AgZn₂GaSe₄ (#121), (101) slab; r2SCAN+rVV10; E_surf: 0.59 J/m^2
SrCdSbH (#156), (011̄3) slab; r2SCAN+rVV10; E_surf: 0.71 J/m^2
Cu₂BeGeTe₄ (#82), (213) slab; r2SCAN+rVV10 (remark: may be polar); E_surf: 0.61 J/m^2
CoGa₇Al₂₄N₃₂ (#8), (111) slab; DFT (r2SCAN); E_surf: 2.12 J/m^2